Compound  Symmetry  Case  Theory  Remark  Result
Ni monovacancy on the Si termination of MnP-type NiSi(101)  -  top atoms shifted to the lowest form found in the cut's own cell  DFT-PBEsol  not checked against measurements; may depend on the cell's size; this form of the face wouldn't be stable in equilibrium  effective formation energy (stoichiometric bulk reference, 300 °C) -0.25 eV
gas-phase dissociative electron attachment e⁻ + PhSH → Ph + SH⁻  -  parent molecule: benzenethiol  B2GP-PLYP-D3(BJ)//ωB97X-D3(BJ)  not checked against measurements  0 K thermochemical threshold energy 1.52 eV
Si3Ge (P-4m2) with 4.17% of the Si atoms replaced by P (1.5×10²¹ cm⁻³)  -  ordered alloy, periodic array of neutral dopants, site beside 4 Si, at the undoped r2SCAN lattice, site symmetry -42m, no spin-orbit coupling  DFT-r2SCAN  not checked against measurements; another form is close in energy, and other methods may prefer it  ratio of free-electron concentration to dopant concentration 1
CF2 on a-SiO2 with 4.1 F per nm²  -  coverage 0.69 per nm², reacted: its C on 1 O and 1 Si, inserted into a surface bond, and in the surface 1 Si-O bond opened  ωB97M-V//r2SCAN+rVV10  not checked against measurements; one small patch, and a learned potential made the glass; the surface is metastable, as it has a lower form; other products may be lower  reaction energy for chemisorption from the gas, with reaction at the surface (negative = exothermic) -1.49 eV
Rh-Al compound RhAl  Pm-3m  Nb substituting for Rh at the (110) antiphase boundary, with a shift of 1/2[1-11], after sliding sideways from the ideal structure  DFT-r2SCAN  -  niobium Bader net charge at the nearest site to the fault plane 0.20 e; shortest interatomic distance from Nb at the site adjacent to the fault plane (closest site) 2.655 Å; Bader charge of Nb far from the fault -0.31 e; shortest interatomic distance to Nb at a site far from the fault 2.654 Å; ΔV_rel at a site remote from the fault plane 7.6 Å^3
reaction Mo((CH3)3CN)(N(CH3)2)2* → Mo(N(CH3)2)2* + (CH3)3CN* on Mo(111)  -  -  r2SCAN+rVV10//rev-vdW-DF2  this method puts whole depositions too far uphill  ΔrE for separately adsorbed species -0.40 eV
gas-phase reaction InCl3(NMe3) → InCl3 + NMe3  -  -  ωB97M(2)//PBE0-D3(BJ)  this method missed its lab check  bond dissociation enthalpy at 298 K 155.2 kJ mol⁻¹
the Si-rich antiphase boundary on (1 1 1) with displacement vector 1/2[1 0 0] in fluorite CoSi2  -  -  r2SCAN + Landauer transport  this method missed its lab check on pure metals' clean boundaries  RA product 0.841 fΩ m²; R̄ 41.0 %; specific Landauer conductance (per unit area) 0.4873 ×10¹⁵ S/m²
the reaction CH3CH2CH3* → CH3CH2CH2* + H* on Si-terminated IrSi(011) (axes b < a < c)  -  -  harmonic transition-state theory on optB88-vdW//rev-vdW-DF2  the same calculation in rev-vdW-DF2 missed its lab check on barriers  lg(k_fwd/s⁻¹) at 200 °C 0.0; lg(k_fwd/s⁻¹) at 300 °C 2.0; lg(k_fwd/s⁻¹) at 400 °C 3.4; log10 of the reverse reaction rate per site in s⁻¹ at unit coverages and 300 °C 0.0; log10 of the reaction probability per gas-surface collision at 300 °C -9.6
an interstitial O2 molecule in amorphous In-Ga-Zn oxide (In:Ga:Zn = 5:1:3)  -  at a site beside a void where it rests at charge 0 as a triplet O2 molecule, with O bonded to no metal, and O bonded to In at 2.59 Å, Fermi level at the conduction band minimum, against O2 gas  HSE06 (relaxed in HSE06)  a learned potential made the glass; not checked against measurements, and a related check on crystals missed; without dispersion; one site in one model  defect formation energy E^f[X^q] for q = 0 0.64 eV; defect formation energy E^f[X^q] for q = -1 0.18 eV
Cu  Fm-3m  gold at a substitutional copper site at the extrinsic stacking fault on the (111) plane  DFT-r2SCAN  -  gold Bader net charge at the nearest site to the fault plane -0.58 e; shortest interatomic distance from Au at the site adjacent to the fault plane (closest site) 2.588 Å; Bader charge of Au far from the fault -0.58 e; shortest interatomic distance to Au at a site far from the fault 2.588 Å; ΔV_rel at a site remote from the fault plane 7.0 Å^3
oxygen vacancy with 2 incorporated hydrogen atoms near the interface of amorphous HfO2 on amorphous In3GaZn2O8  -  0.0 Å into the amorphous HfO2 from interface 2  HISS  one site in one model; one charge is only metastable; the glass itself may hold the carrier; includes a wider rearrangement of the stack; the same calculation in HSE06 missed its lab check  E(+2/0) − EV, with EV of amorphous In3GaZn2O8 3.95 eV
reaction Ru(EtCp)(dmpd)* → Ru(CH3C(CH)CHC(CH2)CH3)(EtCp)* + H* on Ru(0001) precovered with 7.5 O per nm²  -  1.59 nm² cell, dmpd: 2,4-dimethylpentadienyl  optB88-vdW//rev-vdW-DF2  the same calculation in rev-vdW-DF2 missed its lab check on clean surfaces' barriers; any barrier to entering the layer is left out  Ea,app (from the gas-phase reactant) -0.81 eV
ion-pair production in the gas phase (e + SiClBr2I → SiBr2I⁺ + Cl⁻ + e)  -  -  ωB97M-V//ωB97X-D3(BJ)  not checked against measurements  0 K thermochemical threshold energy 8.32 eV
H-covered Ge(001)-2×1  -  reaction BH3(g) + H* → BH2* + H2(g) (exchange with a surface group; the two bonds swap partners) at a surface Ge atom, 2.56 nm² cell  r2SCAN+rVV10  -  ZPE correction to the reaction energy, separated reactants → separated products -0.07 eV
Te_S in free-standing monolayer 1T-SnS2  -  -  r2SCAN+rVV10 + spin-orbit coupling  one charge is never the lowest in HSE06 (negative U); such values missed their lab check  (2+/+) thermodynamic transition level above the valence band edge -0.11 eV; (2+/+) thermodynamic transition level below the conduction band edge 2.06 eV; (+2/+1) charge transition level relative to the vacuum level -7.22 eV; (+/0) thermodynamic transition level above the valence band edge 0.05 eV; (+/0) thermodynamic transition level below the conduction band edge 1.91 eV; (+1/0) charge transition level relative to the vacuum level -7.06 eV
gas-phase reaction Ni(CO)3(NMe3) → Ni(CO)3 + NMe3  -  -  CCSD(T)//PBE0-D3(BJ)  the program warned about an electronic state  bond dissociation enthalpy at 298 K 96.0 kJ mol⁻¹
Si(100)-(2×1) with two H atoms per dimer, one at each end  -  O atom (in C3H7O; bonded to C, and to Si of the surface) of reacted acetone (turned into C3H7O (with H from the slab, on Si)), coverage 0.85 per nm²  PBEsol ΔSCF on r2SCAN+rVV10 geometries  not checked against measurements; other products may be lower  core-level O 1s binding-energy shift (relative to O bonded to C in gaseous acetone) -1.74 eV
perovskite SrTiO3 with 1 Bi for Sr and 1 Na for Sr in 4 formula units  -  lowest arrangement found, stress-free, space group Pm, pseudocubic axes a ≤ b ≤ c  DFT-PBEsol  the same calculation in r2SCAN+rVV10 missed its lab check; the cell is polar, so this may be a frozen ferroelectric's response; omits the quantum motion that keeps real SrTiO3 non-polar  wavenumber of the soft transverse optical phonon polarised along a 96 cm^-1; soft-mode frequency along the b axis 116 cm^-1; polar soft-mode frequency ωSM along c 72 cm^-1; relative contribution of the soft mode to the lattice dielectric constant along a 0.18; relative weight of the soft mode in the phonon part of the permittivity (E ∥ b) 0.28; fraction of the c-axis ionic permittivity due to the soft mode 0.12
α-Al2O3(0001), hydroxylated, 15.3 bridging OH groups/nm²  -  reaction O-H* + (O)2AlMe* → (O)3Al* + CH4 (later ligand exchange; following O-H* + AlMe3 → O-AlMe2* + CH4 and then O-H* + O-AlMe2* → (O)2AlMe* + CH4; the grafted Al is bonded to one Al, two O and one OH of the surface), 1.37 nm² cell  HSE06-D3(BJ)//r2SCAN+rVV10  r2SCAN+rVV10 missed its lab check on barriers  activation energy 2.07 eV
an isolated pair of neutral O and Nb atoms  -  lowest electronic state found, relative to the separate atoms  scalar-relativistic MP2  not checked against measurements  two-body interaction energy at 0.3 Å separation 2623.0 eV; two-body interaction energy at 0.35 Å separation 1781.2 eV; two-body interaction energy at 0.4 Å separation 1253.0 eV; two-body interaction energy at 0.45 Å separation 909.8 eV; two-body interaction energy at 0.5 Å separation 676.7 eV; two-body interaction energy at 0.6 Å separation 384.9 eV
amorphous InGaZnO4 of low density (4.75 g/cm³)  -  H atom (neighbours Ga at 1.56 Å (which has 3 O); nearest O at 2.71 and 2.83 Å) at interstitial H (charge -1; as H on metal; nearest metals Ga at 1.6 Å, Ga at 3.3 Å, Zn at 3.5 Å, Zn at 3.5 Å and Ga at 3.6 Å)  LAK on r2SCAN geometries  such values missed their lab check, which had only other elements; a learned potential made the glass; usually not the lowest form at this charge; includes a lasting rearrangement of the glass  ²H C_Q 0.079 MHz; EFG asymmetry parameter η 0.03
isolated Pb⁰–Bi⁰ atom pair  -  lowest electronic state found, head-on collision, by centre-of-mass energy  scalar-relativistic ωB97M-V  not checked against measurements  turning-point distance for a collision energy of 300 eV 1.094 Å; turning-point distance for a collision energy of 1000 eV 0.830 Å; turning-point distance for a collision energy of 3000 eV 0.617 Å
electron-impact ion-pair formation from gas-phase Co(O)H2 giving rearranged Co(O)H⁺ and H⁻  -  -  PBE0-D3(BJ)//ωB97X-D3(BJ)  not checked against measurements; a species has a lower, rearranged form; the neutral has a lower form  0 K thermochemical threshold energy 7.20 eV